First-principles data

Formula & Space group & Case & Functional & Result \\
\hline
Sn2Sb2Te4S & P-3m1 & - & DFT-HSE06 & computed band gap 0.3 eV \\
CuFeO$_{3}$ & R-3 & - & r2SCAN+U, Reuss's bound at 300 K & B$_{Reuss}$ at 300 K at the r2SCAN+U level 199.4 GPa \\
ordered Hf$_{0.5}$Ti$_{0.5}$Ir$_{3}$ & P4/mmm & (112) facet & DFT-r2SCAN & surface energy γ 2.7 J/m2 \\
Hf$_{2}$NTi & Immm & (001) facet & DFT-r2SCAN & surface energy γ 2.3 J/m2 \\